DFT results

| formula | space group | case | theory | remark | result |
|---|---|---|---|---|---|
| rhombohedral Ga4HfSe6 | R-3m, no. 166 | gap: own, wavelength: 248, period: 100, width: 30, height: 150 | r2SCAN+D4, with independent particles | - | refractive index n of the film at 248 nm 2.93; k_film(248 nm) 2.28 |
| LiVO3 | R3c | gap: HSE06, wavelength: 248, period: 100, width: 30, height: 150 | r2SCAN with the gap of HSE06, with independent particles | - | refractive index n of the film at 248 nm 3.33; k_film(248 nm) 1.76 |
| orthorhombic Cs4MgZn5Te8 | I222, no. 23 | gap: own, wavelength: 248, period: 100, width: 30, height: 150 | r2SCAN with the gap of VASP's r2SCAN, with independent particles | - | refractive index n of the film at 248 nm 2.51; k_film(248 nm) 1.72 |
| rhombohedral Ba2Ta6Nb9O32 | R-3, no. 148 | gap: HSE06, wavelength: 248, period: 100, width: 30, height: 150 | r2SCAN, with independent particles | - | refractive index n of the film at 248 nm 2.89; k_film(248 nm) 1.32 |
| tetragonal Pt2ThSe4 | I41/a, no. 88 | gap: own, wavelength: 248, period: 100, width: 30, height: 150 | r2SCAN, with independent particles | - | refractive index n of the film at 248 nm 2.70; k_film(248 nm) 1.96 |
| cubic BaSrZnMoO6 | F-43m, no. 216 | gap: HSE06, wavelength: 248, period: 100, width: 30, height: 150 | PBEsol with the gap of HSE06, with independent particles | - | refractive index n of the film at 248 nm 3.04; k_film(248 nm) 0.98 |
| rhombohedral Hf4SbN4Br2 | R-3m, no. 166 | gap: HSE06, wavelength: 248, period: 100, width: 30, height: 150 | r2SCAN+rVV10, with independent particles | - | refractive index n of the film at 248 nm 2.70; k_film(248 nm) 1.44 |
| orthorhombic CsRbMgCd2Te4 | Ima2, no. 46 | gap: G0W0, wavelength: 248, period: 100, width: 30, height: 150 | r2SCAN+rVV10 with the gap of G₀W₀@r2SCAN, with independent particles | - | refractive index n of the film at 248 nm 2.94; k_film(248 nm) 1.18 |
| KSbO3-type Bi3Os3O11 | - | gap: HSE06, wavelength: 248, period: 100, width: 30, height: 150 | r2SCAN, with independent particles | - | refractive index n of the film at 248 nm 2.83; k_film(248 nm) 1.06 |
| monoclinic LiZr3TaN6 | C2, no. 5 | gap: own, wavelength: 248, period: 100, width: 30, height: 150 | r2SCAN, with independent particles | - | refractive index n of the film at 248 nm 2.47; k_film(248 nm) 1.61 |
| Sr5La19Bi3S29 | P1 | - | r2SCAN with the gap of HSE06, with independent particles | - | refractive index n of the film at 248 nm 2.70 |
| cubic Ba4Pb3Ti4Nb4O24 | P-43m, no. 215 | gap: HSE06, wavelength: 248, period: 100, width: 27, height: 150 | r2SCAN, with independent particles | - | refractive index n of the film at 248 nm 2.82; k_film(248 nm) 1.52 |
| tetragonal niobium(V) oxynitride (NbON) | I41md, no. 109 | gap: HSE06, wavelength: 248, period: 100, width: 30, height: 150 | r2SCAN with the gap of HSE06, with independent particles | - | refractive index n of the film at 248 nm 2.97; k_film(248 nm) 2.14 |
| orthorhombic Tl2Nb2O7 | Ima2, no. 46 | gap: HSE06, wavelength: 248, period: 100, width: 30, height: 150 | r2SCAN with the gap of HSE06, with independent particles | - | refractive index n of the film at 248 nm 3.23; k_film(248 nm) 1.10 |
| half-Heusler ScPdSb | F-43m, no. 216 | gap: HSE06, wavelength: 248, period: 100, width: 30, height: 150 | r2SCAN with the gap of HSE06, with independent particles | - | refractive index n of the film at 248 nm 2.12; k_film(248 nm) 2.20 |
| tetragonal KNbN2 | I-42d, no. 122 | gap: HSE06, wavelength: 248, period: 100, width: 30, height: 150 | r2SCAN with the gap of HSE06, with independent particles | - | refractive index n of the film at 248 nm 1.82; k_film(248 nm) 1.40 |
| delafossite CuCoO2 | R-3m | gap: HSE06, wavelength: 248, period: 100, width: 30, height: 150 | an index that was given by hand | with an index that was given by hand | refractive index n of the film at 248 nm 2.79; k_film(248 nm) 1.60 |
| ZnTiN2 | P3m1 | gap: HSE06, wavelength: 248, period: 100, width: 30, height: 150 | PBEsol with the gap of HSE06, with independent particles | - | refractive index n of the film at 248 nm 2.92; k_film(248 nm) 1.45 |
| pyrochlore Pb2Rh2O7 | - | gap: HSE06, wavelength: 248, period: 100, width: 30, height: 150 | r2SCAN with the gap of HSE06, with independent particles | - | refractive index n of the film at 248 nm 1.92; k_film(248 nm) 1.25 |
| tetragonal Ba3GaTe4I | I4/mcm, no. 140 | gap: HSE06, wavelength: 248, period: 100, width: 30, height: 150 | r2SCAN with the gap of HSE06, with independent particles | - | refractive index n of the film at 248 nm 3.16; k_film(248 nm) 1.99 |
| rhombohedral Li2TiMoO6 | R3, no. 146 | gap: HSE06, wavelength: 248, period: 100, width: 30, height: 150 | r2SCAN with the gap of HSE06, with independent particles | - | refractive index n of the film at 248 nm 3.17; k_film(248 nm) 1.43 |
| tetragonal Li2BeSnTe4 | I-4, no. 82 | gap: G0W0, wavelength: 248, period: 100, width: 30, height: 150 | r2SCAN+rVV10 with the gap of G₀W₀@r2SCAN, with independent particles | - | refractive index n of the film at 248 nm 2.95; k_film(248 nm) 1.44 |
| Ti2V2O9 | C2/c | gap: HSE06, wavelength: 248, period: 100, width: 30, height: 150 | r2SCAN with the gap of HSE06, with independent particles | - | refractive index n of the film at 248 nm 2.85; k_film(248 nm) 1.76 |
| Bi3V3O11 | R-3 | gap: HSE06, wavelength: 248, period: 100, width: 30, height: 150 | r2SCAN with the gap of HSE06, with independent particles | - | refractive index n of the film at 248 nm 2.60; k_film(248 nm) 1.06 |
| orthorhombic Ta2NbN5 | Cmcm, no. 63 | gap: G0W0, wavelength: 248, period: 100, width: 30, height: 150 | r2SCAN with the gap of G₀W₀@r2SCAN, with independent particles | - | refractive index n of the film at 248 nm 2.77; k_film(248 nm) 1.90 |
| TaV3O10 | P1 | gap: G0W0, wavelength: 248, period: 100, width: 30, height: 150 | r2SCAN+U with the gap of G₀W₀@r2SCAN, with independent particles | - | refractive index n of the film at 248 nm 2.70; k_film(248 nm) 1.70 |
| Co3RuB5 | Cmcm | gap: HSE06, wavelength: 248, period: 100, width: 30, height: 150 | r2SCAN, with independent particles | - | refractive index n of the film at 248 nm 2.55; k_film(248 nm) 1.85 |